Computed values

## hexagonal gallium mononitride, complex of Be on the Ga site and interstitial F, charge -1, spin 1/2, about Cs symmetry, nucleus: Ga with 4 N at 1.96 to 1.97 Å, 2.46 Å from the atom with the most spin
DD-PBE0 on HSE06 geometries results
nuclear quadrupole coupling constant (NQCC) of gallium-69: 5.40 MHz
atomic spin population (Voronoi partitioning): 0.004 electrons

## β-Ga2O3 (space group C2/m), Be on Ga's site, charge +1, spin 1, on the Ga site with 4 O at a mean 1.84 Å, about C1 symmetry, nucleus: Ga with 4 O at 1.81 to 1.93 Å, 3.37 Å from the atom with the most spin
PBEsol on HSE06 geometries results
remark: a lower, rearranged state exists
nuclear quadrupole coupling constant (NQCC) of gallium-69: 25.6 MHz
atomic spin population (Voronoi partitioning): -0.004 electrons